{"compound": "tetragonal hafnium nickel silicide Hf₄NiSi", "space_group": "I422", "method": "DFT (r2SCAN)", "absorptive part of the interband relative permittivity at 3 eV": 13, "absorptive part of the interband relative permittivity at 5 eV": 7.9}
{"compound": "CuIn2S4", "space_group": "Fd-3m", "method": "DFT (r2SCAN)", "absorptive part of the interband relative permittivity at 0.5 eV": 21, "absorptive part of the interband relative permittivity at 0.75 eV": 5.0, "absorptive part of the interband relative permittivity at 1 eV": 5.2, "absorptive part of the interband relative permittivity at 1.25 eV": 1.5, "absorptive part of the interband relative permittivity at 1.5 eV": 0.84, "absorptive part of the interband relative permittivity at 2 eV": 0.57}
{"compound": "rhombohedral uranium niobium bromide UNb₆Br₁₈", "space_group": "R-3", "method": "r2SCAN+U", "mean Bader effective charge Q_B of U [e]": 2.23, "mean Bader effective charge Q_B of Nb [e]": 1.24, "mean Bader effective charge Q_B of Br [e]": -0.54}
{"compound": "orthorhombic potassium barium oxide KBa₂O", "space_group": "Cmme", "method": "r2SCAN+rVV10", "cell volume per atom [Å³ per atom]": 54.6}